Compound, Case, Functional, Remark, E(singlet) − E(triplet) [eV]
gaseous MoO(Me-amd)⁻, "triplet, anion of: (N,N'-dimethylacetamidinato)oxomolybdenum", PBE0-D3(BJ)//ωB97X-D3(BJ), "the singlet is spin-contaminated, so the true gap is probably about twice this; a ground state's spin is unsure", 0.02